| Compound | Space group | Case | Functional | Remark | Result |
|---|---|---|---|---|---|
| post-reaction complex of the ligand exchange WO(CH3)3F + Al(CH3)3 → WO(CH3)4 + Al(CH3)2F in the gas phase | - | multiplicity = 1 | ωB97M-V//ωB97X-D3(BJ) | not checked against measurements | enthalpy relative to the separated reactants at 298 K -137.5 kJ mol⁻¹ |
| fluorinated rutile GeO2(110) slab (initially 5.6 terminal F nm⁻² and 5.6 μ-F nm⁻²) with 1.9 O nm⁻² exchanged for 2 F each | - | surface unit cell of 1.07 nm² | HSE06//r²SCAN+rVV10 | a rebuilt layer, which a real surface needn't reach; sensitive to the slab's thickness | E_VBM − E_vac for the upper half of the slab -10.83 eV; conduction band minimum of the slab's upper half relative to vacuum -6.70 eV |
| PtAl2 | Fm-3m | fluorite structure, [100] tension superimposed on a constant hydrostatic tension of 2 GPa, other stress components relaxed, stress and strain relative to the hydrostatic state | r²SCAN | past the first instability in r2SCAN | true stress in tension at 40% strain 33.1 GPa; true stress in tension at 42.5% strain 34.4 GPa; true stress in tension at 45% strain 35.3 GPa; true stress in tension at 47.5% strain 36.0 GPa; true stress in tension at 50% strain 36.5 GPa; true stress in tension at 52.5% strain 36.7 GPa |
| In-Ga-Zn oxide (amorphous, 2:1:2 metal atomic ratio) | - | O atom (bonded to 3 In and 1 Zn; 3.92 Å from the defect) at an O vacancy (charge 0; the missing O was bonded to 2 Ga and 1 Zn; nearest metals Ga at 1.3 Å, Zn at 1.9 Å, Ga at 2.7 Å, Zn at 2.8 Å and In at 3.4 Å) | HSE06 on r²SCAN geometries | such values missed their lab check; a learned potential made the glass; includes a lasting rearrangement of the glass | ¹⁷O quadrupolar coupling constant C_Q -2.16 MHz |